First-principles data

Cd4Hg2SSe5 (P3m1), -1% uniaxial strain along [0001]; LDA; theoretical band-gap energy 0.00 eV